Relaxed structures from a DFT study of Ta at the Σ13 (431)[-111] symmetric tilt grain boundary in fcc Cu

They can include metastable forms and reference structures, such as a clean host or a free molecule. Learned potentials proposed many of the starting structures, and made any amorphous part.

A bicrystal and its third vector (Cu203Ta), relaxed in r2SCAN:
204
Lattice="8.2576 5.2632 -0.0005 -2.0644 10.5264 -0.0001 -0.0012 -0.0005 24.4485" pbc="T T T"
Cu -0.001 1.454 0
Cu 4.104 2.834 0
Cu 1.801 4.194 0
Cu 4.059 5.261 -0.001
Cu 2.063 6.713 0
Cu -0.027 8.095 0
Cu 6.17 8.095 0
Cu 3.865 9.457 0
Cu -0.076 10.525 -0.001
Cu 6.119 10.525 -0.001
Cu 4.122 11.98 -0.001
Cu 5.929 14.72 0
Cu 0.021 5.762 1.168
Cu 6.218 5.763 1.168
Cu 2.083 11.027 1.167
Cu 2.095 2.027 1.323
Cu 4.158 7.29 1.322
Cu 6.22 12.552 1.323
Cu -0.042 3.345 1.596
Cu 2.022 8.609 1.589
Cu 4.086 13.873 1.592
Cu 4.136 4.706 2.219
Cu 0.006 9.966 2.217
Cu 6.201 9.967 2.217
Cu 0.056 0.903 2.397
Cu 2.118 6.167 2.399
Cu 4.181 11.424 2.394
Cu 0.013 7.599 2.754
Cu 6.207 7.599 2.755
Cu 2.08 12.863 2.757
Cu 2.032 3.759 3.071
Cu 4.099 9.02 3.074
Cu 6.161 14.284 3.069
Cu 0.019 5.149 3.519
Cu 6.214 5.151 3.518
Cu 2.082 10.412 3.518
Cu 2.088 1.34 3.81
Cu 4.149 6.602 3.814
Cu 6.211 11.864 3.811
Cu 0.001 2.731 4.142
Cu 2.066 7.997 4.14
Cu 4.13 13.257 4.138
Cu 4.115 4.133 4.57
Cu -0.012 9.402 4.569
Cu 6.181 9.4 4.57
Cu 0.017 0.308 4.868
Cu 2.075 5.571 4.87
Cu 4.139 10.833 4.869
Cu 0.01 6.988 5.217
Cu 6.206 6.987 5.219
Cu 2.078 12.247 5.223
Cu 2.052 3.138 5.572
Cu 4.118 8.405 5.578
Cu 6.183 13.666 5.567
Cu -0.006 4.544 5.942
Cu 6.189 4.541 5.934
Cu 2.064 9.809 5.944
Cu 4.129 5.98 6.268
Cu 0.006 11.247 6.272
Cu 6.191 11.243 6.269
Cu 0.009 2.129 6.635
Cu 2.07 7.393 6.633
Cu 4.136 12.649 6.637
Cu 4.112 3.533 6.988
Cu -0.008 8.809 6.985
Cu 6.176 8.804 6.994
Cu 2.047 4.951 7.339
Cu 6.181 15.489 7.336
Cu 4.118 10.226 7.353
Cu 0.004 6.387 7.64
Cu 6.201 6.388 7.636
Cu 2.079 11.651 7.659
Cu 6.191 13.066 8.04
Cu 2.058 2.527 8.069
Cu 4.121 7.799 8.065
Cu -0.027 3.925 8.407
Cu 2.056 9.205 8.407
Cu 4.1 14.454 8.384
Cu 4.106 5.369 8.69
Cu -0.013 10.643 8.703
Cu 6.174 10.643 8.695
Cu 0.028 1.504 9.138
Cu 2.09 6.764 9.115
Cu 4.168 12.039 9.17
Cu -0.009 8.199 9.422
Cu 6.175 8.189 9.446
Cu 4.096 2.932 9.45
Cu 1.996 4.355 9.82
Cu 6.12 14.887 9.797
Cu 4.074 9.626 9.852
Cu 0.001 5.835 10.005
Cu 6.18 5.828 9.991
Cu 2.073 11.102 10.035
Cu 2.095 1.902 10.63
Cu 4.157 7.161 10.581
Cu 6.237 12.454 10.564
Cu -0.033 3.222 10.895
Cu 1.999 8.464 10.878
Cu 4.063 13.819 10.867
Cu -0.088 10.003 11.046
Cu 6.186 10.016 11.048
Cu 4.078 4.764 11.053
Cu 0.235 1.052 12.223
Cu 2.034 3.813 12.224
Cu 0.065 5.262 12.225
Cu 6.22 5.291 12.224
Cu 2.329 6.33 12.223
Cu -0.003 7.689 12.224
Cu 6.21 7.697 12.224
Cu 4.08 8.973 12.224
Cu 2.017 10.454 12.225
Ta 4.333 11.577 12.222
Cu 2.043 12.955 12.224
Cu 6.138 14.296 12.224
Cu 4.078 4.764 13.395
Cu -0.089 10.003 13.402
Cu 6.185 10.016 13.399
Cu -0.034 3.222 13.554
Cu 1.998 8.464 13.57
Cu 4.063 13.818 13.58
Cu 2.094 1.902 13.818
Cu 4.156 7.16 13.867
Cu 6.235 12.454 13.884
Cu -0.001 5.834 14.445
Cu 2.071 11.101 14.413
Cu 6.178 5.827 14.457
Cu 1.994 4.355 14.627
Cu 4.072 9.626 14.596
Cu 6.118 14.887 14.651
Cu 4.094 2.932 14.997
Cu -0.01 8.199 15.027
Cu 6.174 8.189 15.001
Cu 0.026 1.503 15.311
Cu 2.088 6.764 15.333
Cu 4.166 12.039 15.278
Cu -0.015 10.643 15.744
Cu 4.104 5.369 15.758
Cu 6.172 10.642 15.753
Cu -0.029 3.925 16.041
Cu 2.054 9.205 16.041
Cu 6.162 3.927 16.063
Cu 2.056 2.527 16.379
Cu 4.119 7.799 16.382
Cu 6.19 13.066 16.407
Cu 0.002 6.387 16.808
Cu 6.199 6.388 16.812
Cu 2.077 11.651 16.788
Cu 2.045 4.951 17.108
Cu 4.116 10.226 17.095
Cu 6.179 15.489 17.112
Cu 4.11 3.532 17.46
Cu -0.01 8.809 17.463
Cu 6.174 8.803 17.453
Cu 0.007 2.129 17.814
Cu 2.068 7.392 17.815
Cu 4.134 12.649 17.81
Cu 4.127 5.98 18.18
Cu 0.004 11.246 18.175
Cu 6.189 11.243 18.178
Cu -0.009 4.544 18.506
Cu 6.186 4.541 18.513
Cu 2.062 9.809 18.504
Cu 2.05 3.137 18.875
Cu 4.116 8.404 18.87
Cu 6.181 13.666 18.88
Cu 0.008 6.988 19.231
Cu 6.204 6.987 19.228
Cu 2.076 12.247 19.224
Cu 0.014 0.308 19.58
Cu 2.073 5.571 19.578
Cu 4.137 10.832 19.578
Cu 4.113 4.132 19.878
Cu -0.014 9.401 19.879
Cu 6.179 9.399 19.877
Cu -0.001 2.731 20.307
Cu 2.063 7.996 20.308
Cu 4.128 13.256 20.309
Cu 2.085 1.34 20.637
Cu 4.147 6.602 20.634
Cu 6.209 11.864 20.636
Cu 0.017 5.149 20.929
Cu 6.212 5.151 20.929
Cu 2.08 10.411 20.931
Cu 2.03 3.759 21.376
Cu 4.096 9.02 21.374
Cu 6.159 14.284 21.378
Cu 0.01 7.599 21.694
Cu 6.204 7.599 21.692
Cu 2.078 12.863 21.691
Cu 2.115 6.166 22.05
Cu 0.054 0.903 22.051
Cu 4.179 11.424 22.053
Cu 4.134 4.706 22.228
Cu 0.003 9.965 22.231
Cu 6.199 9.966 22.23
Cu -0.045 3.345 22.853
Cu 2.019 8.609 22.859
Cu 4.084 13.873 22.855
Cu 2.093 2.027 23.125
Cu 4.156 7.289 23.125
Cu 6.218 12.551 23.125
Cu 0.019 5.762 23.281
Cu 6.216 5.762 23.279
Cu 2.08 11.027 23.28

A bicrystal and its third vector (Cu67Ta), relaxed in r2SCAN:
68
Lattice="6.1932 0 0.0003 2.0644 5.2632 0.0001 0.0012 0 24.4974" pbc="T T T"
Cu 1.992 0.002 -0.002
Cu 6.192 1.456 0
Cu 4.106 2.838 0.004
Cu 1.805 4.196 0.007
Cu 4.152 0.5 1.167
Cu 2.095 2.027 1.325
Cu 6.153 3.348 1.594
Cu 4.138 4.705 2.217
Cu 6.249 0.901 2.397
Cu 4.144 2.336 2.756
Cu 2.036 3.759 3.069
Cu 6.216 5.151 3.519
Cu 2.089 1.338 3.816
Cu 6.198 2.729 4.137
Cu 4.12 4.134 4.569
Cu 6.211 0.307 4.872
Cu 4.147 1.722 5.224
Cu 2.057 3.141 5.569
Cu 6.196 4.542 5.939
Cu 2.072 0.716 6.273
Cu 6.207 2.125 6.639
Cu 4.122 3.54 6.986
Cu 2.061 4.963 7.35
Cu 4.146 1.121 7.653
Cu 2.069 2.536 8.047
Cu 6.186 3.938 8.392
Cu 2.062 0.106 8.705
Cu 6.242 1.504 9.165
Cu 4.122 2.935 9.417
Cu 1.994 4.355 9.835
Cu 4.144 0.58 10.034
Cu 2.109 1.902 10.565
Cu 6.121 3.27 10.861
Cu 4.045 4.728 11.061
Cu 1.96 3.698 12.249
Cu 6.119 5.248 12.247
Ta 6.399 1.059 12.254
Cu 4.112 2.446 12.253
Cu 4.05 4.732 13.438
Cu 6.124 3.275 13.638
Cu 2.111 1.906 13.937
Cu 4.15 0.588 14.459
Cu 1.999 4.361 14.662
Cu 4.125 2.94 15.082
Cu 6.246 1.51 15.335
Cu 2.067 0.112 15.793
Cu 6.191 3.945 16.106
Cu 2.074 2.543 16.452
Cu 4.15 1.126 16.844
Cu 2.066 4.969 17.149
Cu 4.127 3.546 17.512
Cu 6.212 2.132 17.86
Cu 2.077 0.722 18.224
Cu 6.201 4.548 18.559
Cu 2.062 3.147 18.93
Cu 4.152 1.729 19.274
Cu 6.216 0.314 19.626
Cu 4.125 4.14 19.928
Cu 6.202 2.736 20.362
Cu 2.094 1.346 20.682
Cu 6.222 5.158 20.978
Cu 2.04 3.765 21.431
Cu 4.148 2.342 21.743
Cu 6.254 0.907 22.101
Cu 4.144 4.712 22.277
Cu 6.157 3.353 22.909
Cu 2.099 2.033 23.175
Cu 4.157 0.505 23.331
